Simulation summary

1. decomposition of surface-bound MoO2Cl2 to surface-bound MoO2Cl and Cl on Mo(110) with 3.6 coadsorbed C2H5 per nm², 1.12 nm² cell: harmonic transition-state theory on RPBE//rev-vdW-DF2 (remark: no saddle, and the path may rise further; may be too fast, as any rise to the separated fragments isn't counted) log10 of the reaction probability per collision from the gas (300 °C, if the layer doesn't block it) 0.0
2. amorphous InGaZnO4 bearing 6.9 OH groups per square nanometer, F atom (bonded to Ga of the surface; accepting an H bond from O) of reacted F2 (split into F (on Ga and Zn) and F (on Ga)), coverage 0.86 per nm²: r2SCAN ΔSCF on r2SCAN+rVV10 geometries (remark: its lab check passed, but had no case like this; one small patch, and a learned potential made the glass; the surface is metastable, as it has a lower form; other products may be lower) core-level F 1s binding energy (from the vacuum level of the adsorbate-free surface, calibrated to one measured line) 688.86 eV